First-principles data

r2SCAN with HSE06 band edges predicts that WNi4 in contact with Ge(001) (remark: this method failed its lab check) has an electron barrier of 0.59 eV and a hole barrier of 0.06 eV. r²SCAN gives the ZrO2/Hf3Fe interface (remark: a learned potential made the glass) a work function of the parted electrode of 3.614 eV and a unrelaxed work of separation of 4.201 J/m². HSE06+SOC gives Al0.0625Ga0.9375N/Al0.5625Ga0.4375N on GaN(0001) (remark: this method failed a lab check: barrier for holes) a hole barrier from the first layer into the second of 0.289 eV. r2SCAN with HSE06 band edges gives YPt3 on 6H-SiC(000-1) (remark: this method failed its lab check) an electron barrier of 1.00 eV and a hole barrier of 1.91 eV. r2SCAN+rVV10 with HSE06 band edges predicts that the Pt(001)/α-silicon nitride-structured Si3N4(0001) interface has an electron barrier of 4.35 eV. dielectric-dependent PBE0 predicts that amorphous Ti0.9La0.1O1.95 on 4H-SiC (remark: a learned potential made the glass) has a calculated insulator gap of 4.752 eV. r²SCAN predicts that Ti5Si3 on InGaP2(110) has an interface energy of 0.22 J/m². r2SCAN+rVV10 with HSE06 band edges predicts that the Pd(001)/CaWO4(001) interface has an electron barrier of 1.76 eV. r2SCAN+rVV10 gives R-3m Sb2Te3(0001) on R-3m Sr2NBr(10-11) a work of separation of 0.33 J/m², a shortest distance across of 3.34 Å and an interface dipole of 1.13 eV. r2SCAN+rVV10 gives Pm-3m LaSn3(100) on P2_13 RuGe(100) a shortest distance across of 2.59 Å and an interface dipole of -1.44 eV. r2SCAN+rVV10 with HSE06 band edges gives Fm-3m ThN(110) on Imma Zn2SnO4(100) [spinel (110)] (remark: this method failed a lab check: a barrier's change between two metals on one substrate) an electron barrier of -0.63 eV and a hole barrier of 3.45 eV. r2SCAN+rVV10 predicts that I-42d AgGaS2(101) on I4/mcm SrS2(112) has a work of separation of 0.95 J/m², a shortest distance across of 2.34 Å and an interface dipole of 1.63 eV. r²SCAN predicts that Zr3Cu4Si2 on CdSe(0001) has an interface energy of -0.26 J/m². r2SCAN+rVV10 predicts that Fd-3m LiGa(111) on R-3m B(10-11) has a shortest distance across of 2.03 Å and an interface dipole of -1.80 eV. r2SCAN+rVV10 with HSE06 band edges predicts that Pnma Cr3C2(101) on P42/mnm GeO2(110) (remark: this method failed a lab check: a barrier's change between two metals on one substrate) has an electron barrier of 0.10 eV and a hole barrier of 3.65 eV. r2SCAN with HSE06 band edges predicts that Zr3Ir on amorphous SiO2 (remark: a learned potential made the glass; doubtful) has a hole barrier of 5.686 eV. r2SCAN+rVV10 with HSE06 band edges gives Pm-3m CuAu3(100) deposited on I4_1/a SrWO4(001) (remark: this method failed a lab check: a barrier's change between two metals on one substrate) an electron barrier of 1.58 eV and a hole barrier of 4.37 eV. a dielectric-dependent hybrid+SOC predicts that the LaAl0.5In0.5O3/Ba0.5Pb0.5Sn0.25Ti0.75O3 heterojunction on SrTiO3(001) (remark: this method failed a lab check: barrier for electrons) has an electron barrier from the first layer into the second of -2.709 eV. r2SCAN+rVV10 with HSE06 band edges gives I4/mcm W2B(001) deposited on R-3 La4Ti3O12(10-14) (remark: this method failed a lab check: a barrier's change between two metals on one substrate) an electron barrier of 1.00 eV and a hole barrier of 3.50 eV. r2SCAN+rVV10 with HSE06 band edges predicts that the Pt(111)/MgO(001) interface has an electron barrier of 4.34 eV. r²SCAN gives WSi2 in contact with Si(110), with Al segregation an interface energy of 1.55 J/m². r2SCAN with hybrid band edges predicts that B2Hf2O7 deposited on InP (remark: a learned potential made the glass; this method failed its lab check) has an electron barrier of 3.438 eV and a hole barrier of 2.556 eV. HSE06+SOC predicts that the MgZnO (Mg fraction 0.125)/ZnO heterojunction on GaN(0001) has an electron barrier from the first layer into the second of -0.162 eV, a calculated first layer's gap of 2.728 eV and a calculated second layer's gap of 2.459 eV. r²SCAN gives NbS in contact with BeTe(110) an interface energy of 0.00 J/m².